| Compound | Symmetry | System | Theory | Remark | Result |
|---|---|---|---|---|---|
| CuB₂C₈N₈ (copper(II) tetracyanoborate) | #12 | 2D form, layer number N = 1 | PBEsol+D3 | - | highest spin magnetic moment among all atomic sites 0.657 Bohr magnetons |
| La₂Au₄GaSi₃ | #21 | indium atom occupying a silicon lattice site (4-fold site), 1 of 9 replaced | OFR2 | - | density of electronic states g(E) within roughly 0.4 eV on either side of the Fermi level 0.352 states/eV per atom |
| PdAu2Al6 | Immm | - | DFT-LDA | doubtful: it includes the strain energy of another functional's geometry | ΔHf -0.6 eV atom⁻¹ |
| MoWNi₈ | #10 | - | r2SCAN meta-GGA | - | magnetization M 0.5 Bohr magnetons per atom |
| ScPt₂Si | #63 | (110) surface, slab thickness = 10.3 Å | DFT-LDA | doubtful: it includes the strain energy of another functional's geometry | E_surf 2.2 J m-2 |
| Hf2In4Ga | P4/mbm | - | revTPSS | - | density of electronic states g(E) within roughly 0.4 eV on either side of the Fermi level 0.467 states/eV per atom |
| PdAl₂ | #225 | cobalt atom occupying an aluminum lattice site, 1 of 16 replaced | HISS | - | density of electronic states g(E) within roughly 0.4 eV on either side of the Fermi level 0.322 states/eV per atom; spin polarization around the Fermi energy 0.15 %; total spin moment per cell 2.101 Bohr magnetons; highest spin magnetic moment among all atomic sites 2.045 Bohr magnetons |
| LaY₂Ni₄Zn₂ | #12 | (010) surface, slab thickness = 4.1 Å | HSE06 hybrid DFT | doubtful: it includes the strain energy of another functional's geometry | E_surf 1.3 J m-2 |